DFT results

SrIn2Bi (Pmmn), (100) surface, 9.7 Å film / r²SCAN+SOC (remark: doubtful: it includes the strain energy of another functional's geometry) / surface energy γ 0.43 J/m^2
Cu2ZrF8 (101) (I422), film thickness 9.4 Å / PBEsol / surface energy γ 0.41 J/m^2
Sc4HfAl2 (R-3m), (10-11) surface, 12.3 Å film / PET-OMAD-S (machine-learned potential) / surface energy γ 1.47 J/m^2
Sc4ZrRh5 (P4/mmm), (110) surface, 9.1 Å film / optB88-vdW (remark: doubtful: it includes the strain energy of another functional's geometry) / surface energy γ 1.76 J/m^2